[r2SCAN + transition-state theory with a kT/h prefactor] regular Zr-O bond near the o-Hf0.5Zr0.5O2(100)/a-SiO2 interface, 0.6 Å into the orthorhombic Hf0.5Zr0.5O2 from interface 1, total charge 0, reaction: Zr-O + H2O → Zr-OH + H-O (remark: one path at one site in one model; a route with other bond changes is lower; not checked against measurements): log10 k_f (k_f in s⁻¹, ZPE-corrected) at 125 °C = 10.9, log10 k_f (k_f in s⁻¹, ZPE-corrected) at 400 °C = 12.0, log10 of the backward rate constant in s⁻¹, including ZPE correction, at 125 °C = 5.9, log10 of the backward rate constant in s⁻¹, including ZPE correction, at 400 °C = 9.0
[HSE06 + transition-state theory with a kT/h prefactor] O-vacancy defect close to the Al2O3-on-InP(001) interface (InP termination: In), 0.1 Å into the amorphous Al2O3 from interface 1, the upper cation-terminated (001) face of InP against Al2O3, total charge 0, reaction: the O vacancy + H2 → 2 H on its cations (remark: one path at one site in one model; not checked against measurements): log10 k_f (k_f in s⁻¹, ZPE-corrected) at 125 °C = 1.7, log10 k_f (k_f in s⁻¹, ZPE-corrected) at 400 °C = 6.5
[r2SCAN + transition-state theory with a kT/h prefactor] dangling bond on a germanium atom with two Ge and one O nearest neighbors, in the vicinity of the GeO2/Ge(001) interface, 0.9 Å into the Ge from interface 1, total charge 0, reaction: among the atoms of Ge-H + HCl, a step that breaks Ge-H and O-H and forms Ge-Cl and H-H (remark: one path at one site in one model; a more direct path may be much lower; not checked against measurements): log10 k_f (k_f in s⁻¹, ZPE-corrected) at 125 °C = -0.2, log10 k_f (k_f in s⁻¹, ZPE-corrected) at 400 °C = 5.4
[LC-ωPBE + transition-state theory with a kT/h prefactor] SiO2 on biaxially strained Si0.5Ge0.5(001) (in-plane lattice constant of Si), Si dangling bond (backed by two Si and one Ge, a model of the Pb1 centre) near the interface, 1.0 Å into the Si0.5Ge0.5 from interface 1, total charge 0, reaction: Si• + NH3 → Si-NH2 + H (remark: one path at one site in one model; the bonds that change differ from those named; the released atom ends up bonded, not free; not checked against measurements): log10 k_f (k_f in s⁻¹, ZPE-corrected) at 125 °C = -8.4, log10 k_f (k_f in s⁻¹, ZPE-corrected) at 400 °C = 0.5
[r2SCAN + transition-state theory with a kT/h prefactor] dangling bond on a silicon atom with two Si and one O nearest neighbors, in the vicinity of the HfSiO4/Si(001) interface, 0.7 Å into the Si from interface 1, the upper (001) face of Si against HfSiO4, total charge 0, reaction: Si-H → bare Si + H in a nearby bond (remark: one path at one site in one model; the same calculation in HSE06 missed its lab check): log10 k_f (k_f in s⁻¹, ZPE-corrected) at 125 °C = -21.9, log10 k_f (k_f in s⁻¹, ZPE-corrected) at 400 °C = -7.4, log10 of the backward rate constant in s⁻¹, including ZPE correction, at 125 °C = 3.0, log10 of the backward rate constant in s⁻¹, including ZPE correction, at 400 °C = 7.3
[HISS + transition-state theory with a kT/h prefactor] model 2 of the SiO2/Si(001) interface, Si dangling bond (backed by three Si, a centre of the Pb family) near the interface, 1.1 Å into the Si from interface 1, total charge -1, reaction: Si-H → H in one of that atom's back bonds (remark: one path at one site in one model; a carrier stays in the bands, so the reacting atoms have another charge; the same calculation in HSE06 missed its lab check): log10 k_f (k_f in s⁻¹, ZPE-corrected) at 125 °C = -10.3, log10 k_f (k_f in s⁻¹, ZPE-corrected) at 400 °C = -0.6, log10 of the backward rate constant in s⁻¹, including ZPE correction, at 125 °C = 9.3, log10 of the backward rate constant in s⁻¹, including ZPE correction, at 400 °C = 11.0
[HISS + transition-state theory with a kT/h prefactor] regular Si-O bond near the a-Al2O3/a-SiO2 interface, 0.4 Å into the amorphous Al2O3 from interface 1, total charge 0, reaction: Si-O + H2O → Si-OH + H-O (remark: one path at one site in one model; the molecule starts bonded to another atom; not checked against measurements): log10 k_f (k_f in s⁻¹, ZPE-corrected) at 125 °C = -21.0, log10 k_f (k_f in s⁻¹, ZPE-corrected) at 400 °C = -6.9
[HSE06 + transition-state theory with a kT/h prefactor] N_2O≡Si dangling bond near the Si(001)/Si4O5N2 interface, 4.1 Å into the amorphous Si4O5N2 from interface 1, total charge 0, reaction: Si-H + HCl → Si-Cl + H2 (remark: one path at one site in one model; not checked against measurements): log10 k_f (k_f in s⁻¹, ZPE-corrected) at 125 °C = 5.0, log10 k_f (k_f in s⁻¹, ZPE-corrected) at 400 °C = 8.5, log10 of the backward rate constant in s⁻¹, including ZPE correction, at 125 °C = 4.1, log10 of the backward rate constant in s⁻¹, including ZPE correction, at 400 °C = 7.9
[HSE06+D3(BJ) + transition-state theory with a kT/h prefactor] O vacancy in the near-interface region of amorphous SiO2 on a single MoS2 layer, 2.5 Å into the amorphous SiO2 from interface 1, total charge 0, reaction: Si-Si + NH3 → Si-NH2 + H-Si (remark: one path at one site in one model; not checked against measurements): log10 k_f (k_f in s⁻¹, ZPE-corrected) at 125 °C = -4.5, log10 k_f (k_f in s⁻¹, ZPE-corrected) at 400 °C = 2.8, log10 of the backward rate constant in s⁻¹, including ZPE correction, at 125 °C = -22.5, log10 of the backward rate constant in s⁻¹, including ZPE correction, at 400 °C = -7.8
[r2SCAN + transition-state theory with a kT/h prefactor] an N vacancy near the interface of SiO2 on the polar faces of Al0.25Ga0.75N, 3.9 Å into the Al0.25Ga0.75N from interface 1, the metal face, (0001), of Al0.25Ga0.75N against SiO2, total charge +2, reaction: H in the N vacancy → the vacancy + H on a nearby anion (remark: one path at one site in one model; not checked against measurements): log10 k_f (k_f in s⁻¹, ZPE-corrected) at 125 °C = -13.4, log10 k_f (k_f in s⁻¹, ZPE-corrected) at 400 °C = -2.4
[r2SCAN + transition-state theory with a kT/h prefactor] regular Si-O bond near the a-HfO2/a-SiO2 interface, 1.3 Å into the amorphous SiO2 from interface 1, total charge 0, reaction: among the atoms of Si-O + HCl, a step that breaks Cl-H and forms O-H and Si-Cl (remark: one path at one site in one model; a more direct path may be much lower; more than one step, with one saddle converged; not checked against measurements): log10 k_f (k_f in s⁻¹, ZPE-corrected) at 125 °C = -21.4, log10 k_f (k_f in s⁻¹, ZPE-corrected) at 400 °C = -7.1
[HISS + transition-state theory with a kT/h prefactor] As3≡Ga• dangling bond near the Al2O3/In0.5Ga0.5As(110) interface, 1.2 Å into the In0.5Ga0.5As from interface 1, the upper (110) face of In0.5Ga0.5As against Al2O3, total charge 0, reaction: Ga• + H2 → Ga-H + H (remark: one path at one site in one model; the released atom ends up bonded, not free; not checked against measurements): log10 k_f (k_f in s⁻¹, ZPE-corrected) at 125 °C = 3.6, log10 k_f (k_f in s⁻¹, ZPE-corrected) at 400 °C = 7.7
[r2SCAN + transition-state theory with a kT/h prefactor] dangling bond on a silicon atom with two Si and one O nearest neighbors, in the vicinity of the Al2O3/Si(001) interface, 0.6 Å into the Si from interface 1, the upper (001) face of Si against Al2O3, total charge 0, reaction: among the atoms of Si-H + HCl, a step that breaks Si-H and O-H and forms Si-Cl, Al-O and H-H (remark: one path at one site in one model; a more direct path may be much lower; not checked against measurements): log10 k_f (k_f in s⁻¹, ZPE-corrected) at 125 °C = 0.4, log10 k_f (k_f in s⁻¹, ZPE-corrected) at 400 °C = 5.7
[r2SCAN + transition-state theory with a kT/h prefactor] Si dangling-bond site (neighbours: two C, one O) near the SiO2-on-3C-SiC(001) interface, 0.8 Å into the 3C-SiC from interface 1, total charge 0, reaction: Si• + H2 → Si-H + H (remark: one path at one site in one model; the reactants have a lower arrangement; the same calculation in HSE06 missed its lab check): log10 k_f (k_f in s⁻¹, ZPE-corrected) at 125 °C = 5.8, log10 k_f (k_f in s⁻¹, ZPE-corrected) at 400 °C = 8.9
[r2SCAN + transition-state theory with a kT/h prefactor] O vacancy in the interfacial region between an amorphous Al2O3 film and the ZnO(11-20) substrate, 5.5 Å into the ZnO from interface 1, total charge +2, reaction: H in the O vacancy + H on a nearby anion → the vacancy + H2 (remark: one path at one site in one model; the reactants have a lower arrangement; not checked against measurements): log10 k_f (k_f in s⁻¹, ZPE-corrected) at 125 °C = 1.1, log10 k_f (k_f in s⁻¹, ZPE-corrected) at 400 °C = 6.1
[HISS + transition-state theory with a kT/h prefactor] •Si≡Si3 defect near the HfO2/Si(001) interface, 0.7 Å into the Si from interface 2, the lower (001) face of Si against HfO2, total charge -1, reaction: Si-H → H in one of that atom's back bonds (remark: one path at one site in one model; a carrier stays in the bands, so the reacting atoms have another charge; the same calculation in HSE06 missed its lab check): log10 k_f (k_f in s⁻¹, ZPE-corrected) at 125 °C = -7.4, log10 k_f (k_f in s⁻¹, ZPE-corrected) at 400 °C = 1.1, log10 of the backward rate constant in s⁻¹, including ZPE correction, at 125 °C = 4.9, log10 of the backward rate constant in s⁻¹, including ZPE correction, at 400 °C = 8.4